DFT results

r2SCAN+U shifted to the HSE06 gap run on Ba2F8V in C2/m finished: refractive index at 589 nm (at 24° from c) = 1.57, refractive index at 589 nm (along b) = 1.60, refractive index at 589 nm (at 64° from a) = 1.60
r2SCAN shifted to the HSE06 gap + spin-orbit coupling run on Tl2US2Br4 in C2/m finished: refractive index at 589 nm (along b) = 2.36, refractive index at 589 nm (nearly perpendicular to the ab plane) = 2.43, refractive index at 589 nm (at 10° from a) = 2.61
r2SCAN+rVV10 shifted to the HSE06 gap run on HgSe (mercury(II) selenide) in Pnma finished: refractive index at 589 nm (along a) = 3.38, refractive index at 589 nm (along b) = 3.47, refractive index at 589 nm (along c) = 3.48; vs lab value: HgSe (F-43m): refractive index = 3.46 (at 589 nm)
r2SCAN+rVV10 shifted to the HSE06 gap run on AlRbS4Th in P2_1/m finished: refractive index at 589 nm (perpendicular to the ab plane) = 2.25, refractive index at 589 nm (along b) = 2.34, refractive index at 589 nm (along a) = 2.37